crystal & space group & theory & result \\
\hline
FeNiAs & Pm & r2SCAN & charge-current spin polarization P_j (majority spin positive) 0.00 %; minimum plasma frequency over all directions 0.88 eV; ħω_p (largest principal component) 1.12 eV; ρ × λ 75.4 10⁻¹⁶ Ω m²; ρλ along the best axis 64.7 10⁻¹⁶ Ω m²; resistivity–mean free path product along the least favorable axis 89.1 10⁻¹⁶ Ω m² \\
Ba1 Bi2 & No. 11 & r2SCAN+rVV10 & charge-current spin polarization P_j (majority spin positive) 0.00 %; rms Fermi velocity 4.90 10⁵ m/s; minimum plasma frequency over all directions 0.85 eV; ρ × λ 125.9 10⁻¹⁶ Ω m²; ρλ along the best axis 79.9 10⁻¹⁶ Ω m²; resistivity–mean free path product along the least favorable axis 274.3 10⁻¹⁶ Ω m² \\
Sr2InAl3 & Cm & r2SCAN & charge-current spin polarization P_j (majority spin positive) 0.00 %; minimum plasma frequency over all directions 1.93 eV; ħω_p (largest principal component) 3.09 eV; ρ × λ 49.1 10⁻¹⁶ Ω m²; ρλ along the best axis 34.1 10⁻¹⁶ Ω m²; resistivity–mean free path product along the least favorable axis 75.1 10⁻¹⁶ Ω m² \\
Y2AsS & R-3m & r2SCAN & charge-current spin polarization P_j (majority spin positive) 0.00 %; minimum plasma frequency over all directions 4.73 eV; ħω_p (largest principal component) 5.30 eV; ρ × λ 17.5 10⁻¹⁶ Ω m²; ρλ along the best axis 15.3 10⁻¹⁶ Ω m²; resistivity–mean free path product along the least favorable axis 18.9 10⁻¹⁶ Ω m² \\
Au2 Cd3 & No. 139 & r2SCAN & charge-current spin polarization P_j (majority spin positive) 0.00 %; minimum plasma frequency over all directions 7.53 eV; ħω_p (largest principal component) 8.51 eV; ρ × λ 10.4 10⁻¹⁶ Ω m²; ρλ along the best axis 9.9 10⁻¹⁶ Ω m²; resistivity–mean free path product along the least favorable axis 11.8 10⁻¹⁶ Ω m² \\
HfTaNi6 & P-6m2 & r2SCAN & charge-current spin polarization P_j (majority spin positive) 0.00 %; minimum plasma frequency over all directions 2.58 eV; ħω_p (largest principal component) 4.05 eV; ρ × λ 19.0 10⁻¹⁶ Ω m²; ρλ along the best axis 9.9 10⁻¹⁶ Ω m²; resistivity–mean free path product along the least favorable axis 35.3 10⁻¹⁶ Ω m² \\
Mg1 Pd2 & No. 63 & r2SCAN+rVV10 & charge-current spin polarization P_j (majority spin positive) 0.00 %; rms Fermi velocity 6.76 10⁵ m/s; minimum plasma frequency over all directions 4.63 eV; ρ × λ 14.0 10⁻¹⁶ Ω m²; ρλ along the best axis 12.4 10⁻¹⁶ Ω m²; resistivity–mean free path product along the least favorable axis 15.5 10⁻¹⁶ Ω m² \\
Li2CuSn & F-43m & r2SCAN & charge-current spin polarization P_j (majority spin positive) 0.00 %; minimum plasma frequency over all directions 6.87 eV; ħω_p (largest principal component) 6.87 eV; ρ × λ 11.1 10⁻¹⁶ Ω m²; ρλ along the best axis 11.1 10⁻¹⁶ Ω m²; resistivity–mean free path product along the least favorable axis 11.1 10⁻¹⁶ Ω m² \\
CdI2-type PdTe2 & - & r2SCAN+rVV10 & charge-current spin polarization P_j (majority spin positive) 0.00 %; rms Fermi velocity 7.84 10⁵ m/s; minimum plasma frequency over all directions 5.17 eV; ρ × λ 13.7 10⁻¹⁶ Ω m²; ρλ along the best axis 13.0 10⁻¹⁶ Ω m²; resistivity–mean free path product along the least favorable axis 15.2 10⁻¹⁶ Ω m² \\
C1 N1 Zr4 & No. 109 & r2SCAN & charge-current spin polarization P_j (majority spin positive) 0.00 %; minimum plasma frequency over all directions 3.23 eV; ħω_p (largest principal component) 3.48 eV; ρ × λ 16.5 10⁻¹⁶ Ω m²; ρλ along the best axis 14.8 10⁻¹⁶ Ω m²; resistivity–mean free path product along the least favorable axis 17.5 10⁻¹⁶ Ω m² \\
LaMg8Al4 & I4/mmm & r2SCAN & charge-current spin polarization P_j (majority spin positive) 0.00 %; minimum plasma frequency over all directions 3.90 eV; ħω_p (largest principal component) 6.10 eV; ρ × λ 15.8 10⁻¹⁶ Ω m²; ρλ along the best axis 10.3 10⁻¹⁶ Ω m²; resistivity–mean free path product along the least favorable axis 21.5 10⁻¹⁶ Ω m² \\
Al1 Au2 Ca1 & No. 62 & r2SCAN & charge-current spin polarization P_j (majority spin positive) 0.00 %; minimum plasma frequency over all directions 2.91 eV; ħω_p (largest principal component) 4.87 eV; ρ × λ 21.8 10⁻¹⁶ Ω m²; ρλ along the best axis 14.5 10⁻¹⁶ Ω m²; resistivity–mean free path product along the least favorable axis 33.7 10⁻¹⁶ Ω m² \\
orthorhombic Ag3Sn & - & r2SCAN & charge-current spin polarization P_j (majority spin positive) 0.00 %; minimum plasma frequency over all directions 6.07 eV; ħω_p (largest principal component) 7.03 eV; ρ × λ 13.1 10⁻¹⁶ Ω m²; ρλ along the best axis 11.8 10⁻¹⁶ Ω m²; resistivity–mean free path product along the least favorable axis 14.6 10⁻¹⁶ Ω m² \\
B27 YCu & - & r2SCAN+rVV10 & charge-current spin polarization P_j (majority spin positive) 0.00 %; rms Fermi velocity 3.53 10⁵ m/s; minimum plasma frequency over all directions 2.93 eV; ρ × λ 20.1 10⁻¹⁶ Ω m²; ρλ along the best axis 17.3 10⁻¹⁶ Ω m²; resistivity–mean free path product along the least favorable axis 22.1 10⁻¹⁶ Ω m² \\
Cd3 Ti4 & No. 139 & r2SCAN & charge-current spin polarization P_j (majority spin positive) -23 %; minimum plasma frequency over all directions 2.30 eV; ħω_p (largest principal component) 4.35 eV; ρ × λ 16.8 10⁻¹⁶ Ω m²; ρλ along the best axis 13.0 10⁻¹⁶ Ω m²; resistivity–mean free path product along the least favorable axis 40.1 10⁻¹⁶ Ω m² \\
ScCoRu & Imma & r2SCAN & charge-current spin polarization P_j (majority spin positive) 0.00 %; minimum plasma frequency over all directions 2.98 eV; ħω_p (largest principal component) 4.28 eV; ρ × λ 15.4 10⁻¹⁶ Ω m²; ρλ along the best axis 12.1 10⁻¹⁶ Ω m²; resistivity–mean free path product along the least favorable axis 24.3 10⁻¹⁶ Ω m² \\
Al1 N3 Y4 & No. 194 & r2SCAN & charge-current spin polarization P_j (majority spin positive) 0.00 %; minimum plasma frequency over all directions 1.03 eV; ħω_p (largest principal component) 4.17 eV; ρ × λ 23.7 10⁻¹⁶ Ω m²; ρλ along the best axis 16.4 10⁻¹⁶ Ω m²; resistivity–mean free path product along the least favorable axis 220.3 10⁻¹⁶ Ω m² \\
In3Se2S2 & R-3m & r2SCAN+rVV10 & charge-current spin polarization P_j (majority spin positive) 0.00 %; rms Fermi velocity 8.64 10⁵ m/s; minimum plasma frequency over all directions 1.13 eV; ρ × λ 37.0 10⁻¹⁶ Ω m²; ρλ along the best axis 25.7 10⁻¹⁶ Ω m²; resistivity–mean free path product along the least favorable axis 302.6 10⁻¹⁶ Ω m² \\
Au3 Hf1 & No. 59 & r2SCAN & charge-current spin polarization P_j (majority spin positive) 0.00 %; minimum plasma frequency over all directions 3.70 eV; ħω_p (largest principal component) 5.72 eV; ρ × λ 14.4 10⁻¹⁶ Ω m²; ρλ along the best axis 9.8 10⁻¹⁶ Ω m²; resistivity–mean free path product along the least favorable axis 22.2 10⁻¹⁶ Ω m² \\
Co1 In4 & No. 229 & r2SCAN+rVV10 & charge-current spin polarization P_j (majority spin positive) 55 %; rms Fermi velocity 9.01 10⁵ m/s; minimum plasma frequency over all directions 6.58 eV; ρ × λ 11.0 10⁻¹⁶ Ω m²; ρλ along the best axis 11.0 10⁻¹⁶ Ω m²; resistivity–mean free path product along the least favorable axis 11.0 10⁻¹⁶ Ω m² \\
Nb1 Ti3 & No. 59 & r2SCAN & charge-current spin polarization P_j (majority spin positive) 0.00 %; minimum plasma frequency over all directions 3.80 eV; ħω_p (largest principal component) 4.18 eV; ρ × λ 10.0 10⁻¹⁶ Ω m²; ρλ along the best axis 8.7 10⁻¹⁶ Ω m²; resistivity–mean free path product along the least favorable axis 11.1 10⁻¹⁶ Ω m² \\
Al3 Au1 Nb3 & No. 63 & r2SCAN & charge-current spin polarization P_j (majority spin positive) 0.00 %; minimum plasma frequency over all directions 2.32 eV; ħω_p (largest principal component) 3.40 eV; ρ × λ 23.6 10⁻¹⁶ Ω m²; ρλ along the best axis 17.8 10⁻¹⁶ Ω m²; resistivity–mean free path product along the least favorable axis 35.1 10⁻¹⁶ Ω m² \\
C1 N1 Y4 & No. 74 & r2SCAN & charge-current spin polarization P_j (majority spin positive) 0.00 %; minimum plasma frequency over all directions 2.54 eV; ħω_p (largest principal component) 2.64 eV; ρ × λ 23.1 10⁻¹⁶ Ω m²; ρλ along the best axis 21.3 10⁻¹⁶ Ω m²; resistivity–mean free path product along the least favorable axis 24.8 10⁻¹⁶ Ω m² \\
Co1 Ru3 & No. 194 & r2SCAN & charge-current spin polarization P_j (majority spin positive) 0.00 %; minimum plasma frequency over all directions 4.47 eV; ħω_p (largest principal component) 5.08 eV; ρ × λ 8.1 10⁻¹⁶ Ω m²; ρλ along the best axis 7.0 10⁻¹⁶ Ω m²; resistivity–mean free path product along the least favorable axis 8.9 10⁻¹⁶ Ω m² \\
In1 Pd1 Zn1 & No. 63 & r2SCAN+rVV10 & charge-current spin polarization P_j (majority spin positive) 0.00 %; rms Fermi velocity 9.79 10⁵ m/s; minimum plasma frequency over all directions 5.00 eV; ρ × λ 12.6 10⁻¹⁶ Ω m²; ρλ along the best axis 9.9 10⁻¹⁶ Ω m²; resistivity–mean free path product along the least favorable axis 17.9 10⁻¹⁶ Ω m² \\
moncheite (PtTe2) & - & r2SCAN+rVV10 & charge-current spin polarization P_j (majority spin positive) 0.00 %; rms Fermi velocity 6.25 10⁵ m/s; minimum plasma frequency over all directions 3.94 eV; ρ × λ 20.0 10⁻¹⁶ Ω m²; ρλ along the best axis 19.8 10⁻¹⁶ Ω m²; resistivity–mean free path product along the least favorable axis 20.2 10⁻¹⁶ Ω m² \\
Sc2PdGe & Fm-3m & r2SCAN & charge-current spin polarization P_j (majority spin positive) 0.00 %; minimum plasma frequency over all directions 4.19 eV; ħω_p (largest principal component) 4.19 eV; ρ × λ 14.7 10⁻¹⁶ Ω m²; ρλ along the best axis 14.7 10⁻¹⁶ Ω m²; resistivity–mean free path product along the least favorable axis 14.7 10⁻¹⁶ Ω m² \\
As2 Ba1 Pd2 & No. 123 & r2SCAN+rVV10 & charge-current spin polarization P_j (majority spin positive) 0.00 %; rms Fermi velocity 7.28 10⁵ m/s; minimum plasma frequency over all directions 3.03 eV; ρ × λ 21.8 10⁻¹⁶ Ω m²; ρλ along the best axis 18.0 10⁻¹⁶ Ω m²; resistivity–mean free path product along the least favorable axis 37.1 10⁻¹⁶ Ω m² \\
In2 N1 Zr4 & No. 141 & r2SCAN & charge-current spin polarization P_j (majority spin positive) 0.00 %; minimum plasma frequency over all directions 1.81 eV; ħω_p (largest principal component) 2.08 eV; ρ × λ 37.7 10⁻¹⁶ Ω m²; ρλ along the best axis 31.8 10⁻¹⁶ Ω m²; resistivity–mean free path product along the least favorable axis 41.6 10⁻¹⁶ Ω m² \\
Al1 C3 Ta4 & No. 194 & r2SCAN & charge-current spin polarization P_j (majority spin positive) 0.00 %; minimum plasma frequency over all directions 3.19 eV; ħω_p (largest principal component) 3.73 eV; ρ × λ 17.6 10⁻¹⁶ Ω m²; ρλ along the best axis 16.0 10⁻¹⁶ Ω m²; resistivity–mean free path product along the least favorable axis 21.8 10⁻¹⁶ Ω m² \\
Ba2RhAu & Amm2 & r2SCAN+rVV10 & charge-current spin polarization P_j (majority spin positive) 0.00 %; rms Fermi velocity 4.04 10⁵ m/s; minimum plasma frequency over all directions 1.34 eV; ρ × λ 72.4 10⁻¹⁶ Ω m²; ρλ along the best axis 45.6 10⁻¹⁶ Ω m²; resistivity–mean free path product along the least favorable axis 106.6 10⁻¹⁶ Ω m² \\
Hf3C2O & Immm & r2SCAN & charge-current spin polarization P_j (majority spin positive) 0.00 %; minimum plasma frequency over all directions 4.69 eV; ħω_p (largest principal component) 7.13 eV; ρ × λ 11.4 10⁻¹⁶ Ω m²; ρλ along the best axis 9.0 10⁻¹⁶ Ω m²; resistivity–mean free path product along the least favorable axis 17.7 10⁻¹⁶ Ω m² \\